near-interfacial V_O defect (neighbor substitution: 2 Hf → 2 Al) in the all-amorphous HfO₂/SiO₂ heterostructure, 1.2 Å into the a-HfO₂ from interface 1; TASK (remark: one site in one model; one charge is only metastable; the glass itself may hold the carrier; a nearby site is lower; a lower state of another sort isn't counted; includes a wider rearrangement of the stack; the same calculation in HSE06 missed its lab check); thermodynamic transition level ε(0/-1) relative to the valence band maximum of amorphous HfO₂: 5.91 eV
a-HfO₂/a-Al₂O₃ interface with a nearby oxygen vacancy, 0.9 Å into the a-HfO₂ from interface 1; r2SCAN (remark: one site in one model; a metastable level in HSE06; a nearby site is lower; a lower state of another sort isn't counted; the same calculation in HSE06 missed its lab check); thermodynamic transition level ε(+1/0) relative to the valence band maximum of amorphous HfO₂: 2.46 eV
interstitial H in the near-interface region of the HfO₂/Ga-terminated GaAs(001) system, 2.5 Å into the GaAs from interface 2, the lower cation-terminated (001) face of GaAs against HfO2, bonded to 1 As at charge +1, bonded to 1 Ga at charge -1; HSE06 (remark: one site in one model; a metastable level; this method missed its lab check); thermodynamic transition level ε(0/-1) relative to the valence band maximum of amorphous HfO₂: 2.46 eV; CTL (0/-1) depth below the a-HfO₂ CBM: 3.10 eV
As monovacancy near the interface of HfO₂-capped, In-terminated InAs(001), 8.1 Å into the InAs from interface 1, the upper cation-terminated (001) face of InAs against HfO₂, site bonded to 4 In; HSE06 (remark: one site in one model; one charge is only metastable; this method missed its lab check); thermodynamic transition level ε(0/-1) relative to the valence band maximum of amorphous HfO₂: 3.13 eV; CTL (0/-1) depth below the a-HfO₂ CBM: 2.42 eV; (-1/-2) charge transition level above the VBM of InAs: 1.18 eV; (-1/-2) charge transition level below the CBM of InAs: -0.94 eV; thermodynamic transition level ε(-1/-2) relative to the valence band maximum of amorphous HfO₂: 3.74 eV; CTL (-1/-2) depth below the a-HfO₂ CBM: 1.81 eV